monoclinic PbZnSeTe in Cc; HSE06 (remark: doubtful: this method may have relaxed the cell to another structure than the given one); calculated electronic band gap: 1.75 eV
rhombohedral ordered CdS0.2Se0.8 in R3m; LDA; compression modulus: 62 GPa
triclinic ordered TaMo0.5W0.5S4 in P1; r2SCAN+D3(BJ); average volume per atom: 18.5 Å3/atom
tetragonal Sc2HfCu intermetallic in P4/mmm, -1% uniaxial strain along [001]; r2SCAN (remark: without LO-TO splitting); ω_max(Γ): 194 cm⁻¹
monoclinic OsHBr6 in C2/m, at 4 GPa; mBEEF; highest spin moment of any atom: 1.651 μB
Mg5SSe4 in Immm; PBEsol; static εr: 17.3
Zn5Se3STe in Cm, +2% biaxial strain in the (001) plane, other dimensions held; r2SCAN; static εr: 10.3
CaCrOSe in Pmn21; HISS (remark: doubtful); calculated electronic band gap: 2.38 eV